* orthorhombic BaYCuS3 in Cmcm: r²SCAN field gradient Vzz (Ba) -2.63 ×10²¹ V/m², field gradient's asymmetry (Ba) 0.30, quadrupole coupling size (Ba) 15.0 MHz, highest NQR line (Ba) 7.62 MHz, field gradient Vzz (Y) 1.52 ×10²¹ V/m², field gradient's asymmetry (Y) 0.16
* Sr3Fe2O5Br2 in I4/mmm: r²SCAN+U+rVV10 field gradient Vzz (Fe) 5.38 ×10²¹ V/m², field gradient's asymmetry (Fe) 0.00, field gradient Vzz (Br) 2.86 ×10²¹ V/m², field gradient's asymmetry (Br) 0.00, quadrupole coupling size (Br) 21.4 MHz, highest NQR line (Br) 10.7 MHz
* tetragonal Ta2MnRu3 in P4/mmm: r²SCAN field gradient Vzz (Ta) 6.46 ×10²¹ V/m², field gradient's asymmetry (Ta) 0.00, quadrupole coupling size (Ta) 495 MHz, highest NQR line (Ta) 106 MHz, field gradient Vzz (Mn) -0.02 ×10²¹ V/m²
* monoclinic CsTlGeOSe2 in C2/m: r²SCAN+rVV10 field gradient Vzz (Cs) 6.96 ×10²¹ V/m², field gradient's asymmetry (Cs) 0.35, quadrupole coupling size (Cs) 0.577 MHz, highest NQR line (Cs) 0.122 MHz, field gradient Vzz (Tl) -16.9 ×10²¹ V/m², field gradient's asymmetry (Tl) 0.02